First-principles data

| crystal | system | functional | remark | E(-1/-2) − E_V, with E_V of amorphous InGaZnO4 [eV] | E_C − E_t (-1/-2, a-InGaZnO4) [eV] | E(-1/-2) − E_V, with E_V of amorphous SiO2 [eV] | E_C − E_t (-1/-2, a-SiO2) [eV] |
|---|---|---|---|---|---|---|---|
| O vacancy near the amorphous SiO2/amorphous InGaZnO4 interface | 3-coordinated site (all In) in amorphous InGaZnO4, 1.2 Å away from interface 2 | HSE | one site in one model; a metastable level; the glass itself may hold the carrier; not converged with the cell's size; an unsure charge correction; this method missed its lab check | 2.59 | 0.03 | 3.75 | 3.72 |